First-principles data

underdense amorphous InGaZnO4 of density 5.53 g/cm³, In atom (bonded to 6 O; 3.34 Å from the defect) at an O vacancy (charge +2; the missing O was bonded to 2 In and 2 Zn; nearest metals In at 2.0 Å, Zn at 2.5 Å, In at 2.6 Å, Zn at 3.1 Å and Zn at 3.3 Å) by LAK on r2SCAN geometries (remark: such values missed their lab check, which had only other elements; a learned potential made the glass; includes a lasting rearrangement of the glass) → QCC C_Q for In-115 -267 MHz
the gas-phase reaction Al(N(CH3)2)2(iPr-amd) → Al(N(CH3)2)(iPr-amd) + N(CH3)2, iPr-amd: N,N'-diisopropylacetamidinate by r2SCAN+rVV10//PBE0-D3(BJ) (remark: not checked against measurements) → ΔH_rxn at 298 K 364.4 kJ mol⁻¹
dissociative attachment process e + BHBr2 → Br⁻ + BHBr in the gas phase by r2SCAN-D4//ωB97X-D3(BJ) (remark: not checked against measurements) → thermochemical threshold at 0 K 1.00 eV
the gas-phase dissociative ionization e⁻ + InH2(NMe3) → InH2⁺ + NMe3 + 2 e⁻ by PBE0-D3(BJ)//ωB97X-D3(BJ) (remark: not checked against measurements) → thermochemical threshold at 0 K 7.45 eV
non-crystalline In–Ga–Zn oxide with [In]:[Ga]:[Zn] = 4:2:3, Ga atom (neighbours O at 1.85, 1.85 and 1.89 Å; H at 1.60 Å; nearest metal Zn at 2.89 Å; 1.6 Å from the defect) at interstitial H (charge -1; as H on metal; nearest metals Ga at 1.6 Å, Zn at 2.0 Å, In at 2.7 Å, Zn at 3.0 Å and Zn at 3.3 Å) by HSE06 on r2SCAN geometries (remark: such values missed their lab check; a learned potential made the glass; usually not the lowest form at this charge; the sign means little, as η is near 1) → ⁷¹Ga quadrupolar coupling constant C_Q 27.1 MHz, η_Q 0.92
hydroxylated β-Ga2O3(010), with 5.8 terminal OH and 5.8 bridging OH per nm², reaction O-H* + ZnCl2 → O-ZnCl* + HCl (first ligand exchange), 1.37 nm² cell by transition-state theory on r2SCAN+rVV10 (remark: this method missed its lab check on barriers; a higher saddle may lie on the way; a lower path may exist; the saddle covers only a later part of the step) → base-10 logarithm of the rate constant (s⁻¹) at 100 °C, with the start of the path as the reference state -0.4, base-10 logarithm of the rate constant (s⁻¹) at 200 °C, with the start of the path as the reference state 2.4, base-10 logarithm of the rate constant (s⁻¹) at 300 °C, with the start of the path as the reference state 4.3, base-10 logarithm of the rate constant (s⁻¹) at 400 °C, with the start of the path as the reference state 5.6
gas-phase dissociation CoCl2(NCMe)⁺ → CoCl(NCMe) + Cl⁺, NCMe: acetonitrile by ωB97M-V//ωB97X-D3(BJ) (remark: not checked against measurements) → dissociation energy at 0 K 7.42 eV
polar o-ZrO2 with 3.12% of the cations replaced by Ca and 1.56% of the O sites left vacant as compensation, (001) film, -1% biaxial strain, one Zr31CaO63 SQS, lowest-barrier unconstrained switching path found, 32 f.u. by HSE06 on r2SCAN+rVV10 geometries → calculated band gap (at the transition state) 5.50 eV
Si at a (10-12)[1-210] STGB in hcp Ru, occupying Ru lattice sites, 1.46 solutes per nm² by LAK + Landauer transport (remark: the same calculation in r2SCAN missed its lab check on pure metals' clean boundaries; may not be converged) → solute contribution to the specific grain boundary resistance 0.006 fΩ m², specific resistance 0.556 fΩ m², average electron reflection coefficient 49.3 %, Landauer–Büttiker conductance per unit area 0.8865 ×10¹⁵ S/m²
alpha-quartz silica (No. 154), Al atom occupying a Si lattice site complexed with a F atom occupying an O lattice site, charge 0, atom: F with 1 Si at 1.66 Å and 1 Al at 1.89 Å, part of the defect by HSE06 ΔSCF on r2SCAN geometries (remark: such values missed their lab check, which had only other elements) → F 1s core-level shift with respect to F_O in the +1 charge state -1.68 eV
zinc-blende indium phosphide, Ba atom occupying an In lattice site by DD-RSH-CAM → nearest-neighbour Ba–P distance, charge state +1 2.95 Å, Δr(Ba) from the lattice site, q = +1 1.23 Å, nearest-neighbour Ba–P distance, charge state 0 2.88 Å, Δr(Ba) from the lattice site, q = 0 1.04 Å, nearest-neighbour Ba–P distance, charge state -1 2.88 Å, Δr(Ba) from the lattice site, q = -1 0.92 Å
bare NiAl(110), Si atom (bonded to H and N, and to 2 Ni of the surface) of intact adsorbed SiH3(NiPr2), coverage 1.08 per nm² by RPBE ΔSCF on r2SCAN+rVV10 geometries (remark: not checked against measurements; partly dissociated, with a bond stretched by over 18%) → Si 2p3/2 binding energy shift relative to Si bonded to 3 H and N in gas-phase SiH3(NiPr2), with the work function of the adsorbate-free surface added -1.28 eV
aqueous-phase scission of the silicon–oxygen bond in Si(OH)2F-OSiH3 (a molecular model for SiO2) by the H2F3⁻ ion, 1 M etchant, 3 more waters treated explicitly, associative channel by LC-ωPBE-D3(BJ)/SMD//B3LYP-D4 (remark: this method missed its lab check) → Gibbs free energy barrier at 25 °C (largest rise from the reactants or any preceding minimum) 41.1 kJ mol⁻¹, log10 of the reaction rate per bond in 1/s from the Eyring equation at 25 °C with 1 M etchant 5.6
CaTiO3 (defect pyrochlore), space group I-42d, zero stress by r2SCAN+rVV10 (remark: not checked against measurements; the defect-pyrochlore cell's phonons weren't tested) → shortest crystallographic axis length 9.994 Å, median cell edge length 9.994 Å, maximum lattice parameter 10.000 Å, cell volume divided by the number of formula units 62.43 Å^3, largest deviation of an atom from its ideal position 0.19 Å
isolated neutral V–Ag diatomic system, lowest electronic state identified by scalar-relativistic r2SCAN → energy of the next electron configuration found above the lowest at 0.25 Å separation 0.48 eV, energy of the next electron configuration found above the lowest at 0.35 Å separation 0.41 eV, energy of the next electron configuration found above the lowest at 0.4 Å separation 0.35 eV, energy of the next electron configuration found above the lowest at 0.45 Å separation 0.10 eV, energy of the next electron configuration found above the lowest at 0.5 Å separation 0.29 eV, energy of the next electron configuration found above the lowest at 0.6 Å separation 0.01 eV
wurtzite ZnO (P63mc), vacancy of Zn, net spin 1 μB at charge -1 and 0 μB at charge -2 by DFT-r2SCAN (remark: such values missed their lab check) → Franck–Condon relaxation energy in charge state -1 after a vertical transition from charge state -2 0.25 eV, Huang-Rhys parameter for charge state -1, from the relaxed geometry of charge state -2 4.7, effective phonon energy ħΩ in charge state -1, along the -1/-2 configuration coordinate 25 meV, Franck–Condon relaxation energy in charge state -2 after a vertical transition from charge state -1 0.27 eV, Huang-Rhys parameter for charge state -2, from the relaxed geometry of charge state -1 5.0, effective phonon energy ħΩ in charge state -2, along the -1/-2 configuration coordinate 29 meV
amorphous Si3N4 film surface with NH2 and NH site densities of 4.3 and 4.3 nm⁻², respectively, inhibitor layer of ethanol (bound by EtOH → C2H5O* + H*, opening a bond of the surface), 1.16 nm² of surface per supercell by HSE06-D3(BJ)//r2SCAN+rVV10 (remark: r2SCAN+rVV10 missed its lab check on layers' densities and losses; one patch of a glass that a learned potential made; sensitive to the site; the slab has a lower form; this layer may not form) → ΔE_rxn per added molecule, 0 → 0.9 nm⁻² -1.90 eV
rock-salt ScP (Fm-3m) by RPBE//rev-vdW-DF2 (remark: not checked against measurements) → ΔH_f (from solid Sc and black phosphorus) -1.50 eV per atom
dissociation of adsorbed SiClI2 into adsorbed SiClI and an adsorbed I atom on Ni-terminated δ-Ni2Si(100) (axes b < a < c) by optB88-vdW//rev-vdW-DF2 (remark: the same calculation in rev-vdW-DF2 missed its lab check; a bond is so stretched that an adsorbate may be little more than its pieces; the path may not begin at the reactant's pose; no saddle was found on the path) → peak energy of the proposed reaction pathway with respect to the adsorbed reactant 0.10 eV
gas-phase reaction IrH(CO)4 + HCOOH → Ir(HCOO)(CO)4 + H2 by ωB97X-D3(BJ) → length of the reacting Ir–H bond in the first reactant 1.62 Å, Ir-H Mayer BO (reacting bond, reactant 1) 0.76, Ir partial charge in the first reactant (Hirshfeld scheme) -0.02 e, length of the reacting H–O bond in the second reactant 0.97 Å, Mayer's bond order for the reacting hydrogen-oxygen bond in the second-listed reactant 0.95
non-crystalline In–Ga–Zn oxide with [In]:[Ga]:[Zn] = 1:3:2, Zn atom (bonded to 4 O at 1.90 to 2.10 Å), pristine, quenched model 3 by r2SCAN with semicore states (remark: such values missed their lab check; a learned potential made the glass) → QCC C_Q for Zn-67 14.4 MHz
isolated neutral Sr–Xe diatomic system, lowest-lying state found, unrestricted orbitals by scalar-relativistic r2SCAN → expectation value of the S² operator with the atoms 0.8 Å apart 0.00, expectation value of the S² operator with the atoms 0.9 Å apart 0.00, expectation value of the S² operator with the atoms 1 Å apart 0.00, expectation value of the S² operator with the atoms 1.1 Å apart 0.00, expectation value of the S² operator with the atoms 1.2 Å apart 2.01, expectation value of the S² operator with the atoms 1.3 Å apart 1.00
gas-phase protolytic ligand exchange between Rh(CH2CHCH2)3 and (CH3)2NNH2 forming Rh(CH3N(CH3)NH)(CH2CHCH2)2 and CH3CHCH2 by PBE0-D3(BJ)//ωB97X-D3(BJ) (remark: the same calculation in ωB97M-V missed its lab check on transition metals' reaction enthalpies) → heat of reaction ΔH at 298 K 19.2 kJ mol⁻¹
gas-phase ligand exchange Rh(CH2CHCHCH2)Cp + AlH3 → RhH(CH2CHCHCH2) + AlH2Cp by ωB97X-D3(BJ) → entropy change at 298 K and 1 bar from the separated reactants to the singlet activated complex of step 1 of 2 -154.3 J/(mol K), zero-point energy contribution to the transition-state enthalpy relative to the separated reactants (singlet pathway, step 1 of 2) 5.9 kJ mol⁻¹
lead at the Σ9 (221)[1-10] symmetric tilt grain boundary in fcc gold, most open Au substitutional site, solute coverage 1/0.77 nm⁻² by DFT-r2SCAN (remark: this method missed its lab check) → segregation energy ΔE_seg from a bulk Au substitutional site (negative if bound) -0.53 eV
isolated neutral Nb–Cd diatomic system, lowest state found, E(AB) − E(A) − E(B) by scalar-relativistic PBE0 (remark: not checked against measurements) → V(r = 0.7 Å) 968.4 eV, V(r = 0.8 Å) 570.5 eV, V(r = 0.9 Å) 344.7 eV, V(r = 1 Å) 216.0 eV, V(r = 1.1 Å) 139.7 eV, V(r = 1.2 Å) 92.59 eV
alpha-gallium nitride, vacancy on the Ga sublattice complexed with the H interstitial, total spin moment of 2 μB in the 0 charge state and 1 μB in the -1 charge state by DD-r2SCAN (remark: the spin is unsure) → acceptor ionization energy (0/−) 1.60 eV, transition level ε(0/−) measured down from the CBM 2.09 eV
isolated neutral P–Kr diatomic system, lowest-lying state found, unrestricted orbitals by scalar-relativistic ωB97M-V (remark: unlike r2SCAN's) → net number of unpaired spins at a separation of 0.9 Å 1, net number of unpaired spins at a separation of 2.4 Å 1
bare α-Al2O3 (0001) substrate, C atom (bonded to 3 H and Al, and to Al of the surface; one of 2 alike) of intact adsorbed AlMe2(OiPr), adsorbed at an areal density of 0.73/nm² by PBEsol ΔSCF on r2SCAN+rVV10 geometries (remark: its lab check passed, but had no case like this; at best metastable, as a reacted form is lower) → C 1s BE (vs. E_vac of the adsorbate-free surface, one-point calibration to experiment) 289.59 eV
clean Si(001)-2×1, band of the bend of SiH bonded to Ge and two Si (2 modes per cell) at the reacting site after the step SiH3CH3(g) → SiH2CH3* + H* (at the two atoms of one dimer (bare Si and bare Ge)), 2.4 nm² cell by r2SCAN+rVV10 (remark: the product may have lower forms) → ω_harm (intensity-weighted mean) 618 cm⁻¹, harmonic frequency of the deuterated isotopologue (D replacing H) 459 cm⁻¹
reaction [WO4]²⁻ + HF ⇌ [WO3F(OH)]²⁻ in aqueous solution by DLPNO-CCSD(T)/CBS//B3LYP-D4 plus ωB97M-V/SMD solvation with no outer waters (remark: not checked against measurements, and ωB97M-V/SMD's mean absolute error on binding constants is 8.1 log units) → base-10 logarithm of the equilibrium constant at 25 °C 3.1
cubic ruthenium aluminide (No. 221), N interstitial migration by r2SCAN + harmonic transition-state theory (remark: not checked against measurements) → common logarithm of the diffusion constant in m² s⁻¹ at 100 °C -33.7, common logarithm of the diffusion constant in m² s⁻¹ at 400 °C -21.5, common logarithm of the diffusion constant in m² s⁻¹ at 800 °C -15.8, apparent activation energy of the diffusion coefficient at 400 °C 2.03 eV, log10 of the diffusion pre-exponential factor D_0 (m²/s) at 400 °C -6.3